| formula | space group | theory | result | experiment |
|---|---|---|---|---|
| VSeCl | C2/m | r2SCAN+rVV10 shifted to the HSE06 gap | refractive index at 589 nm (along b) 2.42; refractive index at 589 nm (at 9° from a) 2.45; refractive index at 589 nm (nearly perpendicular to the ab plane) 3.58 | - |
| PbTh(PO<sub>4</sub>)<sub>2</sub> | P-1 | r2SCAN shifted to the HSE06 gap | refractive index at 589 nm (at 36° from c) 1.87; refractive index at 589 nm (at 38° from b) 1.88; refractive index at 589 nm (at 6° from a) 1.91 | - |
| C9H14Br2N4 | P21/m | r2SCAN+rVV10 shifted to the HSE06 gap | refractive index at 589 nm (at 21° from a) 1.70; refractive index at 589 nm (along b) 1.76; refractive index at 589 nm (at 16° from c) 1.82 | - |
| LiBiSeS | R3m | r2SCAN shifted to the HSE06 gap | refractive index at 589 nm (across c) 3.83; refractive index at 589 nm (along c) 3.59 | - |
| indium monotelluride | R3m | r2SCAN+rVV10 shifted to the HSE06 gap | refractive index at 589 nm (across c) 3.46; refractive index at 589 nm (along c) 3.54 | - |
| double perovskite Ca<sub>2</sub>FeWO<sub>6</sub> | - | r2SCAN+U shifted to the HSE06 gap | refractive index at 589 nm (at 47° from c) 2.27; refractive index at 589 nm (at 11° from a) 2.40; refractive index at 589 nm (along b) 2.46 | - |
| FrTmHgSe<sub>3</sub> | Cmcm | r2SCAN+rVV10 shifted to the HSE06 gap | refractive index at 589 nm (along a) 2.67; refractive index at 589 nm (along b) 2.50; refractive index at 589 nm (along c) 2.81 | - |
| Rb2MnBr4 | I4/mmm | r2SCAN+U+rVV10 shifted to the HSE06 gap | refractive index at 589 nm (across c) 1.78; refractive index at 589 nm (along c) 1.77 | - |
| CsAuUTe<sub>3</sub> | Cmcm | r2SCAN+rVV10 shifted to the HSE06 gap | refractive index at 589 nm (along a) 3.46; refractive index at 589 nm (along b) 2.87; refractive index at 589 nm (along c) 3.57 | - |
| K2NiF4-type Sr<sub>2</sub>ZrO<sub>4</sub> | - | r2SCAN shifted to the HSE06 gap | refractive index at 589 nm (across c) 1.93; refractive index at 589 nm (along c) 1.97 | - |
| MgAuO<sub>2</sub> | P-1 | r2SCAN shifted to the HSE06 gap | refractive index at 589 nm (at 35° from a) 2.19; refractive index at 589 nm (at 33° from b) 2.55; refractive index at 589 nm (at 33° from c) 2.78 | - |
| TlCuF<sub>2</sub> | P2<sub>1</sub>/m | r2SCAN+rVV10 shifted to the HSE06 gap | refractive index at 589 nm (at 5° from a) 1.99; refractive index at 589 nm (along b) 2.15; refractive index at 589 nm (nearly perpendicular to the ab plane) 2.19 | - |
| Cu<sub>2</sub>CdGeTe<sub>3</sub>Se | Cm | r2SCAN+rVV10 shifted to the HSE06 gap | refractive index at 589 nm (at 21° from c) 3.08; refractive index at 589 nm (at 15° from a) 3.06; refractive index at 589 nm (along b) 3.12 | - |
| Hg2Cr2O8·H2O | C2/c | r2SCAN+rVV10 shifted to the HSE06 gap | refractive index at 589 nm (along b) 2.22; refractive index at 589 nm (at 7° from c) 2.22; refractive index at 589 nm (nearly perpendicular to the bc plane) 2.34 | - |
| Am<sub>3</sub>TaO<sub>6</sub> | P2<sub>1</sub>/c | r2SCAN shifted to the HSE06 gap | refractive index at 589 nm (along b) 2.44; refractive index at 589 nm (perpendicular to the ab plane) 2.57; refractive index at 589 nm (along a) 3.12 | - |
| Rb<sub>3</sub>Y<sub>3</sub>PuS<sub>8</sub> | R-3m | r2SCAN+rVV10 shifted to the HSE06 gap | refractive index at 589 nm (across c) 2.40; refractive index at 589 nm (along c) 2.09 | - |
| K<sub>2</sub>ZnCl<sub>2</sub>F<sub>2</sub> | I4/mmm | r2SCAN shifted to the HSE06 gap | refractive index at 589 nm (across c) 1.59; refractive index at 589 nm (along c) 1.65 | - |
| Ba3(PSe4)(PO4) | P-1 | r2SCAN shifted to the HSE06 gap | refractive index at 589 nm (perpendicular to the bc plane) 2.17; refractive index at 589 nm (along c) 2.25; refractive index at 589 nm (nearly perpendicular to the ac plane) 2.30 | - |
| Ba<sub>3</sub>Po<sub>2</sub>Se | P-3m1 | r2SCAN+rVV10 shifted to the HSE06 gap | refractive index at 589 nm (across c) 2.65; refractive index at 589 nm (along c) 2.64 | - |
| TiSn<sub>9</sub>O<sub>20</sub> | C2/m | r2SCAN shifted to the HSE06 gap | refractive index at 589 nm (at 26° from c) 1.99; refractive index at 589 nm (along b) 2.00; refractive index at 589 nm (at 29° from a) 2.09 | - |
| YAuO<sub>3</sub> | Pbcm | r2SCAN shifted to the HSE06 gap | refractive index at 589 nm (along a) 2.15; refractive index at 589 nm (along b) 2.31; refractive index at 589 nm (along c) 2.50 | - |
| HoZn<sub>3</sub>P<sub>3</sub> | P6<sub>3</sub>/mmc | r2SCAN shifted to the HSE06 gap | refractive index at 589 nm (across c) 4.03; refractive index at 589 nm (along c) 4.05 | - |
| Rb<sub>4</sub>MgBr<sub>6</sub> | R-3c | r2SCAN+rVV10 shifted to the HSE06 gap | refractive index at 589 nm (across c) 1.70; refractive index at 589 nm (along c) 1.71 | - |
| Cs<sub>2</sub>Li<sub>4</sub>BiSb | Pmm2 | r2SCAN+rVV10 shifted to the HSE06 gap | refractive index at 589 nm (along a) 3.03; refractive index at 589 nm (along b) 3.26; refractive index at 589 nm (along c) 3.34 | - |
| NaFePO4 | Pnma | r2SCAN+U shifted to the HSE06 gap | refractive index at 589 nm (along a) 1.69; refractive index at 589 nm (along b) 1.70; refractive index at 589 nm (along c) 1.69 | refractive index = 1.695 (maricite, at 589 nm) |
| Ba<sub>3</sub>Ce<sub>2</sub>ZrAs<sub>6</sub> | C2/m | r2SCAN+rVV10 shifted to the HSE06 gap | refractive index at 589 nm (along b) 3.06; refractive index at 589 nm (along a) 3.12; refractive index at 589 nm (perpendicular to the ab plane) 3.23 | - |
| BiCuP<sub>2</sub>Se<sub>6</sub> | R-3 | r2SCAN shifted to the HSE06 gap + SOC | refractive index at 589 nm (across c) 4.54; refractive index at 589 nm (along c) 3.53 | - |
| Y<sub>2</sub>MgPdO<sub>6</sub> | P2<sub>1</sub>/c | r2SCAN shifted to the HSE06 gap | refractive index at 589 nm (at 54° from c) 2.29; refractive index at 589 nm (at 19° from a) 2.31; refractive index at 589 nm (along b) 2.34 | - |
| Sr<sub>2</sub>MnSnO<sub>6</sub> | P4/mmm | r2SCAN+U shifted to the HSE06 gap | refractive index at 589 nm (across c) 2.74; refractive index at 589 nm (along c) 2.30 | - |
| Sr<sub>2</sub>SeBr<sub>2</sub> | R-3m | r2SCAN+rVV10 shifted to the HSE06 gap | refractive index at 589 nm (across c) 1.97; refractive index at 589 nm (along c) 1.93 | - |
| CaBiO<sub>3</sub> | R3 | r2SCAN shifted to the HSE06 gap | refractive index at 589 nm (across c) 2.30; refractive index at 589 nm (along c) 2.15 | - |
| SrPu2O8 | C2/m | r2SCAN shifted to the HSE06 gap | refractive index at 589 nm (at 45° from a) 2.02; refractive index at 589 nm (at 33° from c) 2.12; refractive index at 589 nm (along b) 2.68 | - |